Formula & Symmetry & Theory & Result \\
\hline
BaGeS$_3$ & P2$_1$/c & r²SCAN+rVV10 & effective mass of holes in the b direction 0.67 m₀; hole band mass in a direction inclined at 5° to [001] 2.5 m₀; hole effective mass at 5° from the normal to the bc plane 7.4 m₀ \\
RhSeF & C2/m & r²SCAN+rVV10 & effective mass of holes in the b direction 2.3 m₀; hole effective mass along the a axis 3.4 m₀; hole effective mass perpendicular to the ab plane 6.1 m₀ \\
Ta$_2$Ga$_3$Al & C2/m & r²SCAN & modulus of elasticity in shear 56.3 GPa; Young's modulus of elasticity 148 GPa; Poisson's ratio 0.31; theoretical density 9.71 g cm⁻³; bulk modulus B 128 GPa; universal anisotropy factor A$_U$ 0.60 \\
Dion–Jacobson layered perovskite CsLaTa$_2$O$_7$ & - & r²SCAN & NN Ta–O separation 1.78 Å; NN La–O separation 2.69 Å; NN Cs–O separation 3.21 Å \\
strontium tellurate & Pbcn & r²SCAN + spin-orbit coupling & spin splitting of the valence band 0.00 meV; valence-band spin-splitting coefficient α 0.00 eV Å; SOC-induced conduction-band spin splitting 0.00 meV; conduction band spin splitting parameter α$_c$ 0.00 eV Å \\
CaLaGa$_4$ & Immm & r²SCAN & absolute value of the nuclear quadrupole coupling constant of lanthanum 15.7 MHz; highest-frequency La NQR line 3.35 MHz; V$_{zz}$ at the Ga nucleus 3.17 ×10²¹ V/m²; electric field gradient asymmetry η at the gallium nucleus 0.01; absolute value of the nuclear quadrupole coupling constant of gallium 13.1 MHz; highest-frequency Ga NQR line 6.54 MHz \\
ScCo$_4$Zn$_8$ & I4/mmm & r²SCAN & ΔH$_f$ -0.1 eV per atom \\
Zr$_2$Ir$_5$Ga & Pbam & r²SCAN & imaginary part of the interband dielectric function at 0.5 eV 52; imaginary part of the interband dielectric function at 0.75 eV 42; imaginary part of the interband dielectric function at 1 eV 34; imaginary part of the interband dielectric function at 1.25 eV 28; imaginary part of the interband dielectric function at 1.5 eV 26; imaginary part of the interband dielectric function at 2 eV 22 \\